formula	space group	case	theory	remark	result
InCrO2(11-20) slab	R-3m, rhombohedral	9.0 Å film	LDA	-	spin polarization near the Fermi level 58.50 %; largest single-site spin moment (m_max) 2.973 μB
CsMoO3	P21/m	(110) surface, 8.0 Å film	PBEsol+SOC	-	largest single-site spin moment (m_max) 0.899 μB; highest atom-resolved orbital moment m_L in absolute value 0.030 μB
LaCoSb2	P4/nmm	neutral La-on-Co antisite, 32-atom cell	GGA-PBEsol	doubtful	net spin magnetization integrated over the cell 4.296 μB
Ca6SeTeS4	C2, monoclinic	-	r²SCAN	-	density 3.154 g cm⁻³; ⟨d_NN⟩ 2.851 Å; a 7.192 Å; b lattice parameter 12.45 Å; c-axis lattice parameter 7.172 Å; lattice angle β of the conventional cell 109.4 °
Mg2GeSi2O8	C2/m, monoclinic	-	rigid-ion Morse (force field)	-	Debye temperature from elastic constants 712.2 K
Ti4NbAl11	P4mm	-	GGA-PBEsol	-	N(E) within ~0.4 eV of E_F 0.436 states/eV per atom
LuIr3B2	P6/mmm, hexagonal	-	MS-PBEl	-	N(E) within ~0.4 eV of E_F 0.307 states/eV per atom
NaCu4S4	P-3m1, trigonal	neutral point defect V_Cu (4-fold site), 36-atom cell, from the pure elements	GGA-PBEsol	-	formation energy 0.9 eV
ordered Sb2S1.5Te1.5	P2/m, monoclinic	two-dimensional crystal, 3 layers	vdW-DF-cx	-	E_vac − E_VBM 5.0 eV
Y3Zn	P4/mmm, tetragonal	point defect Ga_Zn, 1 in 8	r2SCAN+SOC	doubtful: it includes the strain energy of another functional's geometry	substitution energy -0.6 eV
ordered SrAu2In0.5Ga1.5	P-4m2, tetragonal	neutral point defect V_Au (site 3 of 3), 30-atom cell	vdW-DF-cx	-	N(E) within ~0.4 eV of E_F 0.458 states/eV per atom
CaAgTaS4	Cmcm	-	vdW-DF-cx	-	calculated largest energy gap near the Fermi level 1.755 eV; calculated occupied-unoccupied gap 1.755 eV
MoSi2-type Au2Al	I4/mmm, tetragonal	point defect Cu_Al, 1 in 9	SevenNet-0 (machine-learned potential)	-	substitution energy 0.5 eV
CaScAu4(101) slab	P4/mmm, tetragonal	13.3 Å film	r²SCAN	-	N(E) within ~0.2 eV of E_F 0.482 states/eV per atom
In2Ga8P5Sb5	Cm	neutral Ga vacancy (site 8 of 8), 40-atom cell, from the pure elements	HSE06	-	formation energy 1.8 eV
MoCo4Pt	F-43m	W substituting for Mo, 1 in 4	GGA-PBEsol	-	a 6.523 Å; average bond length at the dopant site (16 nearest neighbors) 2.732 Å; lattice volume change on a per-atom basis -0.062 %